First-principles data

crystal & symmetry & system & functional & remark & result \\
\hline
amorphous InGaZnO4 with 6.9 OH per nm² & - & N atom (bonded to 2 C and Hf, and to Ga of the surface) of intact adsorbed HfCp(NMe2)3, coverage 0.86 per nm² & PBEsol ΔSCF on r2SCAN+rVV10 geometries & not checked against measurements; one small patch, and a learned potential made the glass; the surface is metastable, as it has a lower form & N 1s CLS referenced to N bonded to 2 C and Hf in free CpHf(NMe2)3, average of 3 like atoms 0.32 eV \\
TiN(111) slab capped by a complete layer of NH in place of the next N plane & - & N atom (in NH3, which has no bond to the surface; bonded to 3 H; accepting an H bond from N, donating an H bond to N) of reacted NH2 (turned into NH3 (with H from the slab, with no bond to the surface)), adsorbate coverage of 1.08 per nm² & r2SCAN ΔSCF on r2SCAN+rVV10 geometries & not checked against measurements; an idealized termination; other products may be lower; a charge-transfer final state, so the main line may lie higher & N 1s BE shift from N with 3 bonded H neighbors in NH3 vapor (WF of the adsorbate-free surface added) -3.21 eV; final-state (FS) term of the N 1s CLS (ref. N bound to 3 H in NH3 gas, adsorbate-free surface WF added) -2.40 eV \\
SiO2/Si3N4 & - & N atom (bonded to 2 Si at 1.62 to 1.65 Å with an angle of 135°; 3.4 Å from the defect's centre; 2.6 Å into the amorphous Si3N4 from the interface) at a Si dangling bond (backed by two N and one O) with As in place of the Si (charge -1; spin moment 1 μB; 0.1 Å into the amorphous Si3N4 from the interface) in a stack & r2SCAN ΔSCF on HSE06 geometries & atoms' shifts narrowly missed their lab check; one small model of the interface; the mean of any spin-split line & ΔEB(N 1s) relative to the same atom in the defect-free system -2.47 eV \\
amorphous Al2O3 capacitor with TaN(001) electrodes and 4.8 excess O atoms per nm² & - & N atom (bonded to 6 Ta at 2.17 to 2.29 Å; bonded to the added Ta; in the electrode's outer plane) at Ta on Al's site (2.4 Å into the amorphous Al2O3 from the electrode's outer plane) in a stack & LAK ΔSCF on r2SCAN geometries & atoms' shifts narrowly missed their lab check; one small model of the interface; the stack has a lower, rebuilt form & ΔEB(N 1s) relative to the same atom in the defect-free system -0.26 eV \\
wurtzite gallium nitride & - & In–H complex (In_Ga–H_i), charge +1, atom: N with 1 H at 1.03 Å, 3 Ga at 2.04 to 2.05 Å and 1 In at 2.23 Å, 1.0 Å from the defect & HSE06 ΔSCF on r2SCAN geometries & such values missed their lab check & N 1s core-electron binding energy shift (ΔCEBE) relative to the pristine lattice 1.55 eV \\
hydroxylated monoclinic HfO2(-111) surface (2.3 terminal OH/nm², 2.3 bridging OH/nm²) & - & N atom (bonded to 2 C and Hf, and to Hf of the surface) of intact adsorbed HfCp(NMe2)3, adsorbate coverage of 0.76 per nm² & PBEsol ΔSCF on r2SCAN+rVV10 geometries & not checked against measurements & N 1s CLS referenced to N bonded to 2 C and Hf in free CpHf(NMe2)3, average of 3 like atoms 0.59 eV \\
α-cristobalite SiO2(101) slab with single (Q3) silanols at a coverage of 4.9 nm⁻² & - & N atom (in C7H12HfNS; bonded to 2 C and Hf) of the adsorbed product of the step O-Hf(C5H5)(NMe2)2* + H2S → O-Hf(C5H5)(NMe2)(SH)* + HNMe2 (earlier: HfCp(NMe2)3 binds at O-H and loses NMe2 as HNMe2), adsorbate coverage of 0.61 per nm² & PBEsol ΔSCF on r2SCAN+rVV10 geometries & not checked against measurements; the product may have lower forms & N 1s CLS referenced to N bonded to 2 C and Hf in free CpHf(NMe2)3, average of 3 like atoms 0.52 eV \\
pseudomorphic Al0.25Ga0.75N/GaN(0001) & - & N atom (bonded to 4 Ga at 1.93 to 1.97 Å; 3.2 Å from the defect's centre; 6.1 Å into the GaN from the interface at the N face (000-1) of GaN) at an N vacancy (charge +1; 6.2 Å into the GaN from the interface at the N face (000-1) of GaN) in a stack & r2SCAN ΔSCF on HSE06 geometries & atoms' shifts narrowly missed their lab check; one small model of the interface; the alloy is an ordered stand-in & ΔEB(N 1s) relative to the same atom in the defect-free system 0.38 eV \\
bare β-Si3N4(0001) & - & N atom (bonded to 2 C and Sn; N-C 1.37 to 1.46 Å, N-Sn 2.10 Å) of intact adsorbed Sn(NMe2)4, coverage 0.67 per nm² & HSE06 ΔSCF on r2SCAN+rVV10 geometries & not checked against measurements; the surface is metastable, as it has a lower form & nitrogen 1s binding energy minus that of nitrogen bonded to 2 carbon atoms and one tin atom in gaseous Sn(NMe2)4 1.17 eV \\
rhombohedral lanthanum aluminate & - & N–H complex (N_O–H_i), charge 0, atom: N with 1 H at 1.01 Å, 2 Al at 1.96 Å and 4 La at 2.49 to 3.00 Å, part of the defect & r2SCAN ΔSCF & such values missed their lab check & ΔEB(N 1s) relative to N_O (q = -1) 1.86 eV; initial-state N 1s binding-energy shift with respect to the N_O defect with charge -1 1.27 eV; final-state screening term in ΔEB(N 1s) relative to N_O(q = -1) 0.59 eV \\
clean (-111) face of ZrO2 in the monoclinic phase & - & N atom (bonded to H, C and Si, and to Zr of the surface; donating an H bond to O) of intact adsorbed SiH2(NHtBu)2, adsorbate coverage of 0.75 per nm² & r2SCAN ΔSCF on r2SCAN+rVV10 geometries & not checked against measurements & core-level N 1s binding-energy shift (relative to N bonded to H, C and Si in gaseous SiH2(NHtBu)2) -0.40 eV; initial-state part of the N 1s shift (relative to N bonded to H, C and Si in gaseous SiH2(NHtBu)2) 1.10 eV; final-state (screening) part of the N 1s shift (relative to N bonded to H, C and Si in gaseous SiH2(NHtBu)2) -1.50 eV \\
bare Pt(111) & - & N atom (in C6H18HfN3; bonded to 2 C and Hf; one of 2 alike) of the adsorbed product of the step Hf(NMe2)4 → Hf(NMe2)3* + NMe2*, coverage 0.94 per nm² & r2SCAN ΔSCF on r2SCAN+rVV10 geometries & not checked against measurements; the program warned about the relaxation's electronic state; the product may have lower forms & BE(N 1s) + Φ(adsorbate-free surface) − BE(N 1s, N bonded to 2 C and Hf in Hf(NMe2)4 gas) 0.34 eV; initial-state contribution to ΔEB(N 1s), referred to the vacuum level by adding the adsorbate-free slab's work function, relative to the N site with one Hf and 2 C neighbors in Hf[N(CH3)2]4(g) 2.08 eV; final-state (screening) part of the N 1s shift (relative to N bonded to 2 C and Hf in gaseous Hf(NMe2)4, after adding the adsorbate-free surface's work function) -1.74 eV \\
clean C54 TiSi2(001) surface & - & N atom (in C8H24N4Ta; bonded to 2 C and Ta; N-C 1.44 to 1.45 Å, N-Ta 2.03 Å) of reacted Ta(NMe2)5 (split into C8H24N4Ta (on Si and Ti) and C2H6N (on Ti)), adsorbate coverage of 0.64 per nm² & RPBE ΔSCF on r2SCAN+rVV10 geometries & not checked against measurements; the thin slab distorts; the surface is metastable, as it has a lower form; other products may be lower & core-level N 1s binding-energy shift (relative to N bonded to 2 C and Ta in gaseous Ta(NMe2)5, a mean over 5 such atoms, after adding the adsorbate-free surface's work function) -1.10 eV \\
pristine InP (110) facet & - & N atom (bonded to 2 C and Hf; one of 2 alike) of intact adsorbed Hf(NMe2)4, adsorbate coverage of 0.68 per nm² & PBEsol ΔSCF on r2SCAN+rVV10 geometries & not checked against measurements & N 1s binding energy shift relative to N bonded to 2 C and one Hf in gas-phase TDMAH -0.05 eV \\
wurtzite AlN & P63mc & Zr on Al's site next to a vacancy of Al, charge -2, atom: N with 3 Al at 1.78 to 1.80 Å, 2.1 Å from the defect & r2SCAN ΔSCF & such values missed their lab check & N 1s core-electron binding energy shift (ΔCEBE) relative to the pristine lattice -2.66 eV; initial-state component of the nitrogen 1s XPS chemical shift, referenced to the defect-free host -2.57 eV; final-state relaxation contribution to the N 1s BE shift from the perfect-lattice value -0.09 eV \\
Al2O3 on (0001)-oriented GaN & - & N atom (bonded to 1 H at 1.01 Å and 3 Ga at 1.94 to 2.02 Å; bonded to the added H; 1.5 Å into the GaN from the interface at the Ga face (0001) of GaN) at interstitial H (charge +1; 1.3 Å into the GaN from the interface at the Ga face (0001) of GaN) in a stack & r2SCAN ΔSCF on HSE06 geometries & atoms' shifts narrowly missed their lab check; one small model of the interface; the glass has partly ordered & ΔEB(N 1s) relative to the same atom in the defect-free system 1.16 eV \\
hydroxylated hexagonal La2O3(0001) surface at a coverage of 10.0 OH nm⁻² & - & N atom (in C7H12NOZr; bonded to 2 C and Zr; accepting an H bond from O) of the adsorbed product of the step O-Zr(C5H5)(NMe2)2* + H2O → O-Zr(C5H5)(NMe2)(OH)* + HNMe2 (earlier: ZrCp(NMe2)3 binds at O-H and loses NMe2 as HNMe2), adsorbate coverage of 0.83 per nm² & r2SCAN ΔSCF on r2SCAN+rVV10 geometries & not checked against measurements; one of several forms of this termination; the surface is metastable, as it has a lower form; the product may have lower forms; a little less sure, as it converged slowly & N 1s CLS relative to gas-phase ZrCp(NMe2)3 reference (N bonded to 2 C and Zr, mean over 3 atoms) -1.89 eV; final-state (screening) part of the N 1s shift (relative to N bonded to 2 C and Zr in gaseous ZrCp(NMe2)3, a mean over 3 such atoms) -0.71 eV \\
Al2O3 on (0001)-oriented Al0.25Ga0.75N & - & N atom (bonded to 3 Ga at 1.86 to 1.88 Å; 0.0 Å from the defect's centre; 1.0 Å into the Al0.25Ga0.75N from the interface at the N face (000-1) of Al0.25Ga0.75N) at an N dangling bond (backed by three Ga) (charge -1; 1.0 Å into the Al0.25Ga0.75N from the interface at the N face (000-1) of Al0.25Ga0.75N) in a stack & HSE06 ΔSCF & atoms' shifts narrowly missed their lab check; one small model of the interface; the glass has partly ordered & ΔEB(N 1s) with respect to the mean EB inside the Al0.25Ga0.75N without the defect -1.60 eV \\
bare Cu(100) surface & - & N atom (in NH2; bonded to 2 H, and to 2 Cu of the surface) of the adsorbed product of the step NH3 → NH2* + H* (NH3 dissociates at a bond to H), adsorbate coverage of 0.99 per nm² & RPBE ΔSCF on r2SCAN+rVV10 geometries & not checked against measurements; the product may have lower forms & N 1s BE shift from N with 3 bonded H neighbors in NH3 vapor (WF of the adsorbate-free surface added) -3.53 eV \\
hydroxylated alpha-phase Al2O3 (0001) with 15.3 × 10¹⁴ bridging OH groups per cm² & - & N atom (in a molecule with no bond to the surface; bonded to H and 2 Si; donating an H bond to O) of intact adsorbed SiMe3(NHSiMe3), adsorbate coverage of 0.73 per nm² & HSE06 ΔSCF on r2SCAN+rVV10 geometries & not checked against measurements & core-level N 1s binding-energy shift relative to N bonded to H and 2 Si in gaseous SiMe3(NHSiMe3) -1.13 eV \\
Si3N4 on the polar faces of GaN & - & N atom (bonded to 3 Si at 1.71 to 1.83 Å; 4.8 Å from the defect's centre; 5.3 Å into the amorphous Si3N4 from the interface at the N face (000-1) of GaN) at an N vacancy (charge -1; 5.1 Å into the amorphous Si3N4 from the interface at the Ga face (0001) of GaN) in a stack & r2SCAN ΔSCF on HSE06 geometries & atoms' shifts narrowly missed their lab check; one small model of the interface; includes a wider rearrangement of the stack; atoms move off their sites; a lower structure may be missing & ΔEB(N 1s) relative to the same atom in the defect-free system -0.44 eV \\
bare W(110) surface & - & N atom (bonded to 2 C and Si, and to W of the surface; one of 3 alike) of intact adsorbed SiH(NMe2)3, adsorbate coverage of 0.88 per nm² & r2SCAN ΔSCF on r2SCAN+rVV10 geometries & not checked against measurements; at best metastable, as a reacted form is lower & work-function-corrected N 1s BE shift (adsorbate-free surface Φ added) relative to N coordinated to 2 C and one Si in tris(dimethylamino)silane (TDMAS) vapor 0.44 eV; initial-state part of the N 1s shift (relative to N bonded to 2 C and Si in gaseous SiH(NMe2)3, after adding the adsorbate-free surface's work function) 3.04 eV; final-state (screening) part of the N 1s shift (relative to N bonded to 2 C and Si in gaseous SiH(NMe2)3, after adding the adsorbate-free surface's work function) -2.60 eV \\
bare Ir(111) surface & - & N atom (bonded to 2 C and Zr; one of 2 alike) of intact adsorbed Zr(NEtMe)4, adsorbate coverage of 0.63 per nm² & PBEsol ΔSCF on r2SCAN+rVV10 geometries & not checked against measurements & core-level N 1s binding-energy shift (relative to N bonded to 2 C and Zr in gaseous Zr(NEtMe)4, after adding the adsorbate-free surface's work function) 0.33 eV \\
h-BN & P63/mmc & B on N's site next to Si on B's site, at the measured lattice, charge +1, atom: N with 2 B at 1.45 to 1.46 Å and 1 Si at 1.70 Å, 1.6 Å from the defect & PBEsol ΔSCF on r2SCAN geometries & such values missed their lab check & N 1s core-electron binding energy shift (ΔCEBE) relative to the pristine lattice 0.59 eV \\